Computed values

Formula	Space group	System	Theory	Remark	Result
monoclinic Hf₀.₅Zr₀.₅O₂, space group P21/c, doped with lead (9.38% of cation sites) and containing 4.69% compensating oxygen vacancies	-	σ = 0, single SQS configuration, Zr₁₅Hf₁₄Pb₃O₆₁	LDA	-	mean static permittivity (at fixed strain) 23.0; lowest principal static permittivity (at fixed strain) 19.8; middle principal static permittivity (at fixed strain) 24.2; highest principal static permittivity (at fixed strain) 24.9
gaseous Ga(vinyl)2	-	name: divinylgallium	ωB97M-V//ωB97X-D3(BJ)	-	change in the cation's energy on relaxing from the neutral's geometry -1.20 eV; change in the anion's energy on relaxing from the neutral's geometry -0.49 eV
the aqueous cleavage of the Ga-N bond of Ga(OH)2(H2O)-NHGa(OH)2(H2O) (a cluster model of GaN) by HF2⁻ with NH4⁺	-	3 further explicit waters, etchant at 1 mol/L, its parts already together, a path on which the metal first binds the new group	PBE0-D3(BJ)/SMD//B3LYP-D4	this method missed its lab check; the metal has fewer neighbors than in many solids, so may react far more easily than its film; the metal may hold too few waters; ωB97M-V's barriers on metals are below measured ones; forms with a further bridge, which can be much lower, were left out	Gibbs energy barrier at 25 °C (largest rise from the reactants or any minimum reached first, even off the path) 53.4 kJ/mol; log10 of the Eyring rate per bond in s⁻¹ (25 °C, 1 mol/L of preassociated etchant) 3.4
H–Si(100)(2×1) with one Si–H bond per dimer atom	-	C atom (in C5H13AlO; bonded to 3 H and C; one of 2 alike) of reacted AlMe2(OiPr) (inserted into a surface Si-Si bond), 0.85 nm⁻² coverage	PBEsol ΔSCF on r²SCAN+rVV10 geometries	not checked against measurements; other products may be lower	core-level C 1s binding-energy shift (relative to C bonded to 3 H and C in gaseous AlMe2(OiPr)) -0.47 eV
a single N adatom on Co(0001)	-	-	RPBE	not checked against measurements	adsorption energy from the free atom (negative if bound) -5.116 eV
Ca-Si co-doped wurtzite AlN with 25% Ca and 25% Si on the cation sites	-	zero stress, single Al₂₄Ca₁₂Si₁₂N₄₈ SQS, homogeneous polarization switching via the nonpolar h-BN-like phase	r²SCAN	the same calculation in r2SCAN+rVV10 missed its lab check; real films switch at far lower fields	intrinsic coercive field from the path's steepest slope (forward) 49.7 MV/cm; intrinsic coercive field from the path's steepest slope (backward) 39.5 MV/cm
a-In–Ga–Zn–O with cation ratio In:Ga:Zn = 3:2:1	-	In atom (bonded to 5 O; 3.71 Å from the defect) at an O vacancy (charge 0; the missing O was bonded to 2 In and 1 Ga; nearest metals In at 1.7 Å, In at 1.8 Å, Ga at 2.4 Å, In at 3.0 Å and Ga at 3.4 Å)	LAK on r²SCAN geometries	such values missed their lab check, which had only other elements; a learned potential made the glass	quadrupole coupling C_Q of ¹¹⁵In -278 MHz
porous organosilicate glass (SiCOH) with two methyl groups to three Si (modelled as Si27C18O45H54)	-	one HF molecule, at one cell's bottleneck, centred 2.56 Å from the nearest atom of the undisturbed glass, closest contact H to H 1.92 Å	r²SCAN+rVV10	the glass is a bond-switching model; a lower path may be missing	length of the hop over the barrier 4.5 Å; largest net move of an atom of the glass in the hop over the barrier 0.4 Å; barrier of that single hop from its shallower side (at coarser settings) 0.23 eV; barrier of that single hop from its deeper side (at coarser settings) 0.32 eV
SnO2 (P42/mnm) with As on 6.25% of the Sn sites (1.7×10²¹ cm⁻³)	-	periodic array of neutral dopants, at the undoped r2SCAN lattice, no spin-orbit coupling	r²SCAN	not checked against measurements	shift on doping of the lowest level into which the conduction band edge splits -0.494 eV; spectral weight of the lowest level into which the conduction band edge splits 87 %; shift on doping of the second-lowest level into which the conduction band edge splits 2.058 eV; spectral weight of the second-lowest level into which the conduction band edge splits 11 %
amorphous In-Ga-Zn oxide (In:Ga:Zn = 10:1:1)	-	O atom (neighbours Ga at 1.88 Å (which has 4 O), In at 2.09 Å (5 O), In at 2.18 Å (5 O), In at 2.58 Å (6 O); 2.48 Å from the defect) at an O vacancy (charge +2; the missing O was bonded to 3 In; nearest metals In at 2.3 Å, In at 2.3 Å, In at 2.5 Å, In at 3.1 Å and In at 3.2 Å)	LAK ΔSCF on r²SCAN geometries	not checked against measurements; a learned potential made the glass; without the cell's charged background, about 0.2 eV higher per unit of positive charge	core-level O 1s binding-energy shift (relative to its element's mean in the defect-free film) 0.69 eV
a free-standing (100) film of 6 cation layers cut from antipolar orthorhombic (Pbca) Hf0.5Zr0.5O2	-	indexed on a 10.0 × 5.2 × 5.1 Å cell, Hf and Zr in alternate planes, with 2 H2O taken up on each face per 27 Å² cell	PBEsol on r²SCAN+rVV10 geometries	the same calculation in r2SCAN+rVV10 missed its lab check	surface energy (mean of both faces, relative to the crystal and free H2O at 0 K) -0.15 J/m2; energy change from the bare film (per H2O taken up, negative if favorable) -1.640 eV
CH₃CH(CH₃)NH on the Al/Ni-terminated (110) surface of NiAl	-	-	RPBE//rev-vdW-DF2	the same calculation in rev-vdW-DF2 missed its lab check	formation energy (against CH4(g), NH3(g) and H2(g)) 2.74 eV
a-In–Ga–Zn–O with cation ratio In:Ga:Zn = 1:3:2	-	O atom (bonded to 2 Ga and 1 Zn; 3.03 Å from the defect) at an O vacancy (charge 0; the missing O was bonded to 1 In, 1 Ga and 1 Zn; nearest metals Zn at 1.7 Å, In at 2.0 Å, Ga at 2.6 Å, Zn at 3.2 Å and Ga at 3.6 Å)	HSE06 on r²SCAN geometries	such values missed their lab check; a learned potential made the glass	quadrupole coupling C_Q of ¹⁷O 5.68 MHz
H-precovered Mo(110) (10.7 H per nm²) with adsorbed MoF₅	-	1.12 nm² surface supercell	rev-vdW-DF2	an adsorbed state may be short-lived	net Bader charge on the adsorbate -1.56 e; work function change on adsorption 0.50 eV; highest harmonic wavenumber of the adsorbate 631 cm-1
disordered RuO₂ layer on Ru(0001), with 3.8 OH per nm² (a model of ruthenium's native oxide)	-	reaction Hf(NMe2)4 → C8H23HfN4* + H* (by C-H scission; Hf(NMe2)4 = tetrakis(dimethylamido)hafnium) at a full inhibitor layer of acetic acid (bound by AcOH + OH* → C2H3O2* + H2O; 3.8 per nm²), 1.57 nm² surface unit cell	r²SCAN+rVV10	one patch of a glass that a learned potential made	Bader charge of the reacting Ru atom at the transition state 0.97 e; Bader charge of the reacting O atom at the transition state -1.00 e; Bader charge of the reacting C atom at the transition state 0.29 e; Bader charge of the reacting H atom at the transition state 0.44 e
magnesia (MgO)	Fm-3m	iron atom occupying a magnesium lattice site (Fe_Mg), at the chemical-potential limit giving the lowest formation energy, Δμ(Fe) = 0 eV, Δμ(Mg) = -3.06 eV (elemental references)	r²SCAN with HSE06 band edges	an unsure finite-size correction; not checked against measurements	formation energy with Fermi level at valence band top (charge +3) -3.72 eV
amorphous Ga-Zn oxide (Ga:Zn = 1:1)	-	Zn atom (bonded to 3 O; to 4 O without the defect; 2.58 Å from the defect) at an O vacancy holding two H (charge +2; as one H on metal and a hydroxyl; the missing O was bonded to 2 Ga and 2 Zn; nearest metals Ga at 1.8 Å, Zn at 2.6 Å, Zn at 2.9 Å, Ga at 3.0 Å and Zn at 3.1 Å)	LAK on r²SCAN geometries	such values missed their lab check; a learned potential made the glass	quadrupole coupling C_Q of ⁶⁷Zn 52.3 MHz
sinoite (disilicon dinitride oxide)	-	nitrogen–oxygen complex (N_O–O_N), charge 0, C1 symmetry, local vibrational mode: the 2nd highest of 2, in a phonon gap	PBEsol at r²SCAN's lattice	its lab check passed, but had no case like this; may lie within the host's longitudinal optical band	harmonic wavenumber 792 cm-1
SiH2(NHtBu)2 adsorbed on amorphous Al2O3 with 7.2 F per nm²	-	adsorbed without dissociation, 0.45/nm²	ωB97M-V//r²SCAN+rVV10	not checked against measurements; one small patch, and a learned potential made the glass; the surface is metastable, as it has a lower form; a bond of the surface opens	adsorption energy (negative if bound) -2.08 eV
a-SiO₂-coated a-InGaZnO₄	-	In atom (bonded to 5 O at 2.00 to 2.34 Å; 3.4 Å from the defect's centre; 0.6 Å into the amorphous SiO2 from the interface) at an O vacancy (charge +2; 1.3 Å into the amorphous InGaZnO4 from the interface) in a stack	PBEsol ΔSCF on HSE06 geometries	atoms' shifts narrowly missed their lab check; one small model of the interface; includes a wider rearrangement of the stack; atoms move off their sites; includes this model's interface dipole	final-state (screening) part of the In 3d shift (relative to the mean line inside the amorphous InGaZnO4 without the defect) 0.24 eV
alpha-quartz silicon dioxide	P3₂21	nitrogen–hydrogen complex (N_O–Hᵢ), charge +1, spin 1/2, about C1 symmetry, nucleus: O with 2 Si at 1.61 to 1.62 Å, 3.26 Å from the atom with the most spin	PBEsol on HSE06 geometries	-	isotropic ¹⁷O hyperfine coupling a -2.43 MHz; axial ¹⁷O hyperfine coupling b (A∥ = a + 2b) -1.91 MHz; quadrupole coupling eQVzz/h of ¹⁷O -4.94 MHz; net spin on the atom (in its Voronoi cell) 0.011 electrons
reaction RuF5* + Si* → RuF4* + SiF* on Ru/Si-terminated CsCl-type RuSi(110)	-	-	RPBE//rev-vdW-DF2	this method puts whole depositions too far uphill	reaction energy (each species adsorbed separately) -1.33 eV
the gas-phase reaction Rh(EtCp)(chd) → Rh(cyclo[CH2CHCHCHCHCH]) + EtCpH	-	EtCpH: 1-ethylcyclopentadiene, chd: 1,3-cyclohexadiene	rev-vdW-DF2//PBE0-D3(BJ)	not checked against measurements; a ground state's spin is unsure	reaction enthalpy at 298 K 340.1 kJ/mol
OH-covered monoclinic HfO₂(-111) (2.3 terminal OH nm⁻², 2.3 bridging OH nm⁻²)	-	band of the bend of OH bonded to two Hf (the 2nd highest in wavenumber of 5 such; one mode per cell) at the reacting site after the step O-HfCl3* + H2O → O-HfCl2(OH)* + HCl (earlier: HfCl4 binds at O-H and loses Cl as HCl), 1.3 nm² supercell	rev-vdW-DF2	such values missed their lab check in r2SCAN+rVV10; the product may have lower forms	harmonic wavenumber 758 cm-1
H_i defect in amorphous Ga-Zn oxide, cation ratio Ga:Zn = 1:5	-	+1 charge, hydroxyl H on an O linked to Zn at 1.92, 2.07, 2.09 Å, next O at 1.76 Å from H	r²SCAN	a learned potential made the glass; this method's wavenumbers just missed their lab check	harmonic O-H stretch wavenumber 3135 cm-1; O-H bond length 0.997 Å; Bader charge of H 0.62 e
an O vacancy with added F near the interface of amorphous Al2O3 on bixbyite In2O3(001)	-	2.4 Å into the bixbyite In2O3 from interface 1	r²SCAN	one site in one model; not checked against measurements	binding energy (positive if bound) relative to a free F atom (charge +1 before and after) 6.08 eV; binding energy (positive if bound) relative to a free F atom (Fermi level at the VBM of bixbyite In2O3) 4.02 eV; binding energy (positive if bound) relative to a free F atom (Fermi level at mid-gap of bixbyite In2O3) 4.86 eV; binding energy (positive if bound) relative to a free F atom (Fermi level at the CBM of bixbyite In2O3) 5.69 eV
single Pd atom on freestanding 1T-ZrS₂ monolayer with two S vacancies at nearest sites on opposite faces	-	relaxed adsorption geometry	r²SCAN+rVV10	this method missed its lab check	distance from the sheet's mid-plane 1.53 Å
Rh	Fm-3m	free-standing 0.98 nm diameter [100] nanowire, 21 atoms per repeat	RPBE on rescaled r²SCAN geometries	functionals differ widely on its moments	density of states at the Fermi level 1.73 states/(eV atom)
amorphous In-Zn-O with In:Zn = 5:1	-	O atom (bonded to 2 In and 1 Zn; 3.96 Å from the defect) at interstitial H (charge +1; as a hydroxyl; nearest metals In at 2.5 Å, In at 2.6 Å, In at 2.7 Å, In at 2.9 Å and In at 3.0 Å)	r²SCAN	not checked against measurements; a learned potential made the glass; without the cell's charged background, about 0.2 eV higher per unit of positive charge; with the core hole its sign may differ	initial-state O 1s binding-energy shift (relative to its element's mean in the defect-free film) -0.72 eV; initial-state O 1s binding-energy shift (relative to the same atom without the defect) -0.07 eV
the aqueous cleavage of the Si-O bond of Si(OH)2-O in the ring Si(OH)2O(Si(OH)2O) (a cluster model of strained SiO2) by H3PO4	-	3 further explicit waters, etchant at 1 mol/L, associative path	PBE0-D3(BJ)/SMD//B3LYP-D4	this method missed its lab check; the change with temperature is unreliable	log10 of the Eyring rate per bond in s⁻¹ (80 °C, 1 mol/L of etchant) 9.2; log10 of the Eyring rate per bond in s⁻¹ (160 °C, 1 mol/L of etchant) 8.1
reaction of HCl with Ga(OH)₂(H₂O)–AsH₂ (model compound for GaAs) that cleaves the Ga–As linkage in aqueous solution	-	adduct-free direct pathway, 1 M etchant as a preformed complex, 3 added explicit waters	LC-ωPBE-D3(BJ)/SMD//B3LYP-D4	this method missed its lab check; includes the metal's uptake of water; the metal may hold too few waters	Gibbs energy of the reactant complex relative to the separated reactants (25 °C) -24.6 kJ/mol; Gibbs energy of the first transition state relative to the separated reactants (H transfer, 25 °C) 24.5 kJ/mol; Gibbs energy of the intermediate relative to the separated reactants (with the bond whole and no new group other than water on the metal, 25 °C) -8.9 kJ/mol; Gibbs energy of the second transition state relative to the separated reactants (Ga-Cl forms and Ga-As breaks, 25 °C) -1.3 kJ/mol; Gibbs energy of the product complex relative to the separated reactants (25 °C) -42.5 kJ/mol
antiparallel bilayer of SnS2 on HfS2 with its upper layer shifted 5/6 of the cell's long diagonal from AbC CbA stacking	-	sites lettered from the bottom, anions in capitals, strained to a common lattice, AbC AcB is at 1/3	r²SCAN+rVV10	not checked against measurements	energy relative to AbC AcB stacking 46.41 meV per unit cell; interlayer spacing between the facing atomic planes 3.424 Å; electrostatic potential step (vacuum above minus below) 35.8 mV